Simulation summary

Nd$_{6}$RhTe$_{5}$ (No. 12) by r²SCAN → volume 31.8 Å³/atom
C$_{4}$MoTa$_{4}$ (No. 87) by r²SCAN → elongation of the equilibrium shape 1, flatness of the equilibrium shape 1.018, share of the equilibrium shape on its main form of face 66 %, mean surface energy of the equilibrium shape 2.08 J/m², formation energy of a 5 nm particle -0.394 eV per atom, sphericity of the equilibrium shape 0.81
InLa$_{2}$Zn$_{5}$ (No. 38) by GGA-PBEsol → calculated band gap 0.00 eV
gamma-yttrium disilicate by PBEsol, at the ground state's structure → estimated depth of Ce³⁺'s 5d level below the conduction band 0.47 eV
C$_{2}$HfNb (No. 166) by GGA-PBEsol → density 10.61 g/cm³, energy above competing phases -6 meV/atom, states at Fermi level 0.31 per eV per atom
CPtZr$_{3}$ (No. 63) by r²SCAN → density 9.02 g/cm³, energy above competing phases -16 meV/atom, cohesive energy 7.02 eV/atom, states at Fermi level 0.52 per eV per atom
N$_{3}$PZn$_{2}$ (No. 36) by DD-RSH-CAM with spin-orbit coupling → calculated excess of the least direct gap over the band gap by DD-RSH-CAM 0.87 eV
GaIr$_{2}$Mn (No. 225) by r²SCAN → calculated band gap 0.00 eV
FeMnSi (No. 62) by r²SCAN → bulk modulus 169 GPa
Li2Mg3Si2 (R3m) by r2SCAN+rVV10 → energy of formation -0.24 eV/atom
C3H4O2N2 (C2/c) by r2SCAN+rVV10 → depth of the self-trapped hole's level 1.23 eV, hole self-trapping energy 0.47 eV
O$_{14}$Pb$_{5}$Ti$_{5}$ (No. 1) by r2SCAN+U → density 7.41 g/cm³, energy above competing phases 108 meV/atom